Computed values

Crystal	Symmetry	System	Theory	net spin moment [μB/atom]
tetragonal PuOs₂Si₂	I4/mmm, No. 139	-	LDA	0.98
tetragonal FePt₂Zn (110)	P4/mmm, No. 123	3.9 Å thick layer	r2SCAN	0.93
rhombohedral Na₂MgCoF₆	R3, No. 146	-	r2SCAN	0.30
cubic Cs₂MnBr₆	Fm-3m, No. 225	-	BLYP	0.33
monoclinic NbCrTe₅ (100)	P2₁/m, No. 11	8.8 Å thick layer	MS-B86bl	0.30
tetragonal WFe₅Al₄	P4/mmm, No. 123	-	HSE06	1.28
Fe₂PdNi₆	-	(001) thin film, thickness ≈ 7 Å, indices referred to the ordered cell, Co substituted for the outermost Ni	LDA	1.35
orthorhombic MnAlSi (010)	Pnma, No. 62	9.1 Å thick layer	PBEsol	0.28